Computed values

| Formula | Space group | System | Method | Remark | Surface energy per unit area [J/m^2] |
|---|---|---|---|---|---|
| InAl2BAs4 (11-20) | R3m | 5.9 Å thick film | HSE12 | doubtful: it includes the strain energy of another functional's geometry | 0.5 |
| Ag3Cu2Al2 (11-20) | R3m | 4.2 Å thick film | DFT (PBEsol) | - | 1.3 |
| CrAl | P4/nmm | (001) surface, 11.6 Å film | HSEsol | doubtful: it includes the strain energy of another functional's geometry | 1.2 |
| BaPdSn | P213 | (001) surface, 7.1 Å film | HISS | doubtful: it includes the strain energy of another functional's geometry | 0.8 |
| Mg2HfO4 (100) | C2/m | 15.8 Å thick film | DFT-LDA | doubtful: it includes the strain energy of another functional's geometry | 0.9 |
| V2GaC (11-20) | R-3m | 7.3 Å thick film | DFT (r2SCAN) | - | 2.6 |
| TaWMo | I4mm | (100) surface, 12.7 Å film | PET-OMAD-S (machine-learned potential) | - | 3.7 |
| YScAg4 (100) | Cmmm | 10.2 Å thick film | DFT (PBEsol) | - | 1.1 |
| Si2C (100) | I-4m2 | 9.7 Å thick film | DFT (PBEsol) | - | 1.4 |
| CaAg2GaS4 | I-42m | (100) surface, 13.6 Å film | DFT-LDA | doubtful: it includes the strain energy of another functional's geometry | 0.6 |
| CaFeSn3 | I4mm | (100) surface, 4.7 Å film | MACE-MPA-0 (machine-learned potential) | - | 0.6 |
| InAl3As2Sb2 | R3m | (11-20) surface, 6.4 Å film | DFT (r2SCAN) | - | 0.7 |